Calculated properties

Ca2AlGeAs [P2_1/m], (0 1 0) slab, 16.9 Å thick film | r²SCAN+rVV10 | VBM depth below vacuum 3.82 eV
Ti3NbC2N2 [Cmmm] | LDA | average DOS within approximately ±0.4 eV of the Fermi level 0.363 states/eV per atom
D019 MoIr3, (10-10) slab, 9.5 Å thick film | r²SCAN | WF 4.93 eV
elemental rubidium [I4/mmm], (0 0 1) slab, 5.3 Å thick film | r²SCAN | mean nearest-neighbour distance 5.008 Å | distance between the top and bottom atomic planes of the slab 2.825 Å | closest atom–atom distance 5.008 Å
Ag7Cu3 [P4/mmm], (1 1 0) slab, 4.0 Å thick film | optB88-vdW (remark: doubtful: it includes the strain energy of another functional's geometry) | surface energy σ 1.30 J m-2
Ca4Ag3Ge [R-3m], Bi substituting for Ge, 1 in 4 | LDA | average DOS within approximately ±0.4 eV of the Fermi level 0.451 states/eV per atom
TaOI2, neutral Ta vacancy in a sheet, 32-atom cell, from the pure elements | r²SCAN | formation enthalpy 6.03 eV
α-caesium antimony chloride [P-3m1], mercury substitutional on antimony, 1-in-4 replacement | r²SCAN (remark: doubtful) | total magnetization of the cell 0.333 Bohr magnetons | largest on-site spin moment 0.063 Bohr magnetons